Calculated properties

tetragonal Fe-Pt-Ni compound Fe<sub>5</sub>Pt<sub>3</sub>Ni<sub>2</sub> [P4/mmm]; DFT (PBE); near-Fermi-level density of states (DOS, window half-width ≈ 0.2 eV) 0.711 states/eV per atom; spin polarisation in the vicinity of the Fermi level -47.55 %; maximum site-projected spin moment 2.783 μ_B
trigonal Hf<sub>3</sub>CN<sub>2</sub> [P-3m1], +1.6% (0001) biaxial strain, out-of-plane dimension fixed; DFT (PBE); near-Fermi-level density of states (DOS, window half-width ≈ 0.2 eV) 0.280 states/eV per atom; ΔE vs. the undeformed cell 11.12 meV per atom; average in-plane stress (tensile positive) 9.283 GPa
AuGaSeTe [P-6m2]; DFT-LDA; near-Fermi-level density of states (DOS, window half-width ≈ 0.2 eV) 0.381 states/eV per atom
linzhiite (FeSi<sub>2</sub>), -1.5% [100] uniaxial strain; DFT (PBE); near-Fermi-level density of states (DOS, window half-width ≈ 0.2 eV) 0.368 states/eV per atom; Fermi velocity averaged over the Fermi surface 2.377 10⁵ m/s; ΔE vs. the undeformed cell 2.798 meV per atom; uniaxial tensile stress (negative in compression) -4.703 GPa
cubic Mg-Ir-Al compound MgIr<sub>2</sub>Al [Fm-3m]; DFT (PBE); near-Fermi-level density of states (DOS, window half-width ≈ 0.2 eV) 0.278 states/eV per atom; Fermi velocity averaged over the Fermi surface 9.484 10⁵ m/s
purple plague (Al<sub>2</sub>Au) [Fm-3m], -0.5% [111] uniaxial strain; r2SCAN meta-GGA; near-Fermi-level density of states (DOS, window half-width ≈ 0.2 eV) 0.294 states/eV per atom; Fermi velocity averaged over the Fermi surface 11.18 10⁵ m/s; ΔE vs. the undeformed cell 0.228 meV per atom; uniaxial tensile stress (negative in compression) -0.783 GPa
FeNi3 [Pmmm]; DFT-LDA; near-Fermi-level density of states (DOS, window half-width ≈ 0.2 eV) 1.094 states/eV per atom; Fermi velocity averaged over the Fermi surface 2.593 10⁵ m/s; spin polarisation in the vicinity of the Fermi level -52.77 %; maximum site-projected spin moment 2.468 μ_B [measured: FeNi3 (phase not stated): ordered moment 2.91 μB (for Fe)]
HfTi2VSi4 [Pmm2]; RPBE; near-Fermi-level density of states (DOS, window half-width ≈ 0.2 eV) 0.546 states/eV per atom
Ta2HfC3 [I4/mmm]; DFT (PBEsol); near-Fermi-level density of states (DOS, window half-width ≈ 0.2 eV) 0.286 states/eV per atom; isotropic shear modulus μ (Hill approximation) 223.7 GPa; aggregate Young's modulus Y (VRH) 542.6 GPa; elastic constant C<sub>11</sub> 590.2 GPa; elastic constant C<sub>12</sub> 232.5 GPa; elastic constant C<sub>13</sub> 118.8 GPa
monoclinic OsMoSe<sub>2</sub>Te<sub>2</sub> [P2/m]; DFT-LDA; near-Fermi-level density of states (DOS, window half-width ≈ 0.2 eV) 0.549 states/eV per atom
cubic La-Pt-In compound LaPt<sub>4</sub>In [F-43m], +0.5% isotropic strain within the (001) plane; PW91; near-Fermi-level density of states (DOS, window half-width ≈ 0.2 eV) 0.457 states/eV per atom
hexagonal La-Cu compound LaCu<sub>2</sub> [P6/mmm]; rSCAN; near-Fermi-level density of states (DOS, window half-width ≈ 0.2 eV) 0.565 states/eV per atom; Fermi velocity averaged over the Fermi surface 5.891 10⁵ m/s
rhombohedral Ge<sub>2</sub>GaSbTe<sub>5</sub> [R3m]; AM05; near-Fermi-level density of states (DOS, window half-width ≈ 0.2 eV) 0.332 states/eV per atom
rhombohedral Ni-Al compound NiAl [R-3m], +1.5% isotropic strain within the (0001) plane; DFT (PBEsol); near-Fermi-level density of states (DOS, window half-width ≈ 0.2 eV) 0.386 states/eV per atom; Fermi velocity averaged over the Fermi surface 6.590 10⁵ m/s; ΔE vs. the undeformed cell 4.671 meV per atom; average in-plane stress (tensile positive) 4.147 GPa
MnAu2 [I4/mmm], at 15 GPa; AM05; near-Fermi-level density of states (DOS, window half-width ≈ 0.2 eV) 0.294 states/eV per atom; Fermi velocity averaged over the Fermi surface 8.253 10⁵ m/s; spin polarisation in the vicinity of the Fermi level 1.11 %; maximum site-projected spin moment 3.838 μ_B [measured: MnAu2 (tetragonal, I4/mmm) at ambient pressure: ordered moment 3.04 μB (for Mn, 290 K)]
tetragonal Sc<sub>2</sub>PBr [P4/mmm]; RPBE; near-Fermi-level density of states (DOS, window half-width ≈ 0.2 eV) 1.231 states/eV per atom; Fermi velocity averaged over the Fermi surface 2.570 10⁵ m/s